Calculated properties

DyNbO4 [I41/a], Cl on O's site by r2SCAN with HSE06 band edges (remark: 4f levels left out) => (+/0) defect level above the top of the valence band 3.87 eV, (+/0) defect level below the bottom of the conduction band 1.59 eV
Ba2O5Y2 [C2/m, no. 12], Y-site Mg (Mg_Y) by r2SCAN with HSE06 band edges => (0/-) defect level above the top of the valence band 1.00 eV, (0/-) defect level below the bottom of the conduction band 3.35 eV
Zn2SiO4 [I-42d], Zn vacancy by r2SCAN with HSE06 band edges (remark: further charges may be stable) => (-/2-) defect level above the top of the valence band 2.17 eV, (-/2-) defect level below the bottom of the conduction band 2.57 eV
AsCs3S4 [Pnma, no. 62], S-site F (F_S), 4c lattice site at (0.21, 0.25, 0.75) in reduced coordinates by HSE06 => (+/-) defect level above the top of the valence band 1.89 eV, (+/-) defect level below the bottom of the conduction band 1.59 eV
Ga5O12Sc3 [Ia-3d, no. 230], O-site N (N_O) by r2SCAN with HSE06 band edges (remark: further charges may be stable) => (3+/2+) defect level above the top of the valence band 1.06 eV, (3+/2+) defect level below the bottom of the conduction band 4.38 eV, (2+/+) defect level above the top of the valence band 1.67 eV, (2+/+) defect level below the bottom of the conduction band 3.77 eV, (+/-) defect level above the top of the valence band 2.16 eV, (+/-) defect level below the bottom of the conduction band 3.29 eV
BaLa2S5Zn [I4/mcm, no. 140], La-site Dy (Dy_La) by r2SCAN with HSE06 band edges (remark: 4f levels left out) => (+/0) defect level above the top of the valence band 0.13 eV, (+/0) defect level below the bottom of the conduction band 2.20 eV
ordered Ga0.75Al0.25P [P-43m, no. 215], P interstitial (P_i) by HSE06 => (+/0) defect level above the top of the valence band 1.25 eV, (+/0) defect level below the bottom of the conduction band 1.04 eV, (0/-) defect level above the top of the valence band 1.28 eV, (0/-) defect level below the bottom of the conduction band 1.01 eV
hexagonal La2O3 [P-3m1, no. 164], La-site Hf adjacent to a La vacancy (Hf_La–V_La) by HSE06 => (+/0) defect level above the top of the valence band 0.71 eV, (+/0) defect level below the bottom of the conduction band 4.60 eV, (0/2-) defect level above the top of the valence band 1.68 eV, (0/2-) defect level below the bottom of the conduction band 3.63 eV, (2-/3-) defect level above the top of the valence band 5.05 eV, (2-/3-) defect level below the bottom of the conduction band 0.26 eV
half-Heusler NiSnZr [F-43m, no. 216], Sn-site As (As_Sn) by r2SCAN with HSE06 band edges (remark: further charges may be stable) => (+/0) defect level above the top of the valence band 0.57 eV, (+/0) defect level below the bottom of the conduction band 0.01 eV
La2MoO6 [I41/acd], La vacancy by HSE06 => (3+/2+) defect level above the top of the valence band 0.63 eV, (3+/2+) defect level below the bottom of the conduction band 3.37 eV, (2+/+) defect level above the top of the valence band 1.20 eV, (2+/+) defect level below the bottom of the conduction band 2.80 eV, (+/0) defect level above the top of the valence band 1.54 eV, (+/0) defect level below the bottom of the conduction band 2.46 eV
N2OSi2 [Cmc21, no. 36], Si-site B adjacent to the H interstitial (B_Si–H_i) by PBE0 (remark: B_Si–H_i(-2) is lower with its parts further apart) => (0/2-) defect level above the top of the valence band 5.34 eV
trirutile O6Ta2Zn, O-site N (N_O), 4f site at (0.31, 0.31, 0) by r2SCAN with HSE06 band edges => (+/0) defect level above the top of the valence band 0.98 eV, (+/0) defect level below the bottom of the conduction band 3.49 eV, (0/-) defect level above the top of the valence band 1.45 eV, (0/-) defect level below the bottom of the conduction band 3.02 eV